{"compound": "AlBN2", "system": "sheet", "method": "PBE+D3(BJ)", "theoretical band gap [eV]": 3.27}
{"compound": "ordered Mg0.5Zn0.5O", "space_group": "P3m1", "system": "point defect N_O (next to 3 Mg and 1 Zn), substitution level 1/18", "method": "DFT-r2SCAN", "lattice constant a [Å]": 3.283, "lattice constant c [Å]": 5.082, "mean distance from the doped site to its 4 nearest neighbours [Å]": 2.016, "change in volume per atom [%]": 0.459}
{"compound": "(10-10) hcp aluminium surface", "space_group": "P63/mmc", "system": "9.9 Å slab", "method": "revPBE", "work function [eV]": 4.03, "lab value": "Al (Fm-3m): work function 4.1 eV (metal in Al-SiO2-Si contact)"}
{"compound": "(110) ordered In0.5Al0.5N surface", "space_group": "I-42d", "system": "8.3 Å slab", "method": "PW91", "electron affinity [eV]": 4.33}
{"compound": "Ta2CSe", "space_group": "Imm2", "method": "PET-OMat-S (machine-learned potential)", "bulk modulus [GPa]": 206}
{"compound": "1T-hafnium(IV) selenide", "system": "free-standing 2D crystal, 3 monolayers", "method": "PET-OMat-S+D3(BJ) (machine-learned potential)", "cleavage energy [J/m²]": 0.45}
{"compound": "(11-20) ZnInAlS4 surface", "space_group": "R3m", "system": "5.9 Å slab", "method": "DFT-PBE", "remark": "doubtful: the cells may differ in a second way, such as a distortion that only some of them made, so their differences needn't come from the stated change", "electron affinity [eV]": 4.59}
{"compound": "(11-20) ordered AlP0.5As0.5 surface", "space_group": "P3m1", "system": "11.9 Å slab", "method": "PBE+D3", "ionization potential [eV]": 5.38}
{"compound": "ordered Hf0.5Ti0.5WSi2", "space_group": "Pm", "system": "point defect As_Si (site 1 of 8), substitution level 1/16", "method": "DFT-PBEsol", "density of states within about 0.4 eV of the Fermi level [states/eV per atom]": 0.531}
{"compound": "NaLaZr2O6", "space_group": "Imm2", "system": "point defect Br_O (site 2 of 3), substitution level 1/18", "method": "DFT-r2SCAN", "substitution energy [eV]": 5.08}
{"compound": "ordered HgSe0.5Te0.5", "space_group": "R3m", "system": "point defect Zn_Hg (next to 1 Se and 3 Te), substitution level 1/14", "method": "DFT-r2SCAN", "lattice constant a [Å]": 4.493, "lattice constant c [Å]": 21.99, "mean distance from the doped site to its 4 nearest neighbours [Å]": 2.593, "change in volume per atom [%]": -1.683}
{"compound": "(001) Ru2Rh surface", "space_group": "C2/c", "system": "4.2 Å slab", "method": "DFT (LDA)", "density of states within about 0.2 eV of the Fermi level [states/eV per atom]": 1.376}